We ran DFT-PBEsol on neutral Vac_Mg in MgPtTe in F-43m, No. 216 (24-atom simulation cell, with respect to the elemental phases) and found that its formation enthalpy is 1.38 eV.